Simulation summary

Formula; Space group; Case; Theory; Remark; Result
W6CoCu; Pm-3; -; DFT (PBEsol); -; "spin polarization near the Fermi level -22.15 %; largest atomic spin magnetic moment 0.738 μ_B"
TiNbS4; -; sheet; DFT (PBE); doubtful: the average over energy may be far from the value at the Fermi level itself, and can even change the other way; spin polarization near the Fermi level 56.97 %
CaRuO2S; P4/mmm; -; AM05; doubtful; "spin polarization near the Fermi level 15.43 %; largest atomic spin magnetic moment 0.398 μ_B"
ordered Co2Si0.75Ge0.25; Pm; -; DFT (PBEsol); -; "spin polarization near the Fermi level -6.36 %; largest atomic spin magnetic moment 0.326 μ_B"